Simulation summary

At the HSE06-D3//r2SCAN+rVV10 level, RuCp2 adsorbed on bare GaP(110) (coverage 0.80 per nm², intact) (remark: the same calculation in r2SCAN+rVV10 missed its lab check) shows an adsorption energy, defined as E(adsorbate/surface) − E(surface) − E(free adsorbate) of -0.83 eV.